Computed values

[SevenNet-0 (machine-learned potential)] SnSO [P213]: energy of mixing from SnO2 and SnS2 in the Pa-3 structure = 29.59 meV/atom